DFT results

BaBiCuS3 (Cmcm)
functional: r2SCAN
mass density: 5.812 g/cm³
⟨d_NN⟩: 2.580 angstrom
unit-cell parameter a: 4.084 angstrom
unit-cell edge length b: 13.47 angstrom
unit-cell parameter c: 10.51 angstrom
average Bi-site bond length (6 nearest neighbors): 2.813 angstrom

InBiS2 (C2/c)
functional: HSE06
theoretical band-gap energy: 0.00 eV

MgTiFe4 (#216)
functional: LDA
net magnetization: 0.78 Bohr magnetons per atom

Ba3Bi2C7 (#139)
functional: mBEEF
remark: doubtful: it includes the strain energy of another functional's geometry
ΔE_f: 2.02 eV/atom

Cd4HgTe2Se3 (#8), biaxial ε_∥ = -1.5%, (100) plane
functional: r2SCAN
ΔE vs. the undeformed cell: 3.554 meV/atom
average in-plane normal stress (+ tensile, − compressive): -1.117 GPa

RuCoIr6 (P4/mmm), at 5 GPa
functional: PBEsol
atomic volume: 13.4 Å³/atom

CsAuZnSe2 (#67)
functional: AM05
remark: doubtful: it includes the strain energy of another functional's geometry
ΔE_f: -0.71 eV/atom

SrMnTeO6 (P312)
functional: r2SCAN
ΔE_f: -2.05 eV/atom

V3Zn2 (I4/mmm), +1.5% uniaxial strain along [110]
functional: r2SCAN
unit-cell parameter a: 2.529 angstrom
unit-cell parameter c: 20.89 angstrom
mass density: 7.052 g/cm³
⟨d_NN⟩: 2.529 angstrom
minimum first-shell coordination distance d_min of V: 2.529 angstrom
maximum first-shell bond length around vanadium: 2.782 angstrom

P4SiSe8 (#216)
functional: HSE06
remark: doubtful: it includes the strain energy of another functional's geometry
ΔE_f: 0.01 eV/atom

AgIn5 (#65)
functional: PBEsol
lowest ω_opt(Γ) (< 0 if imaginary): 32.67 cm-1

Ga4Al2N5P (Cm)
functional: mTASK
optical absorption threshold at 10 per micron: 4.257 eV
spectral reflectance at 589 nm: 16.18 %
refractive index at 589 nm: 2.345
optical extinction coefficient at a wavelength of 589 nm: 0.003
refractive index at 193 nm: 2.821
optical extinction coefficient at a wavelength of 193 nm: 0.990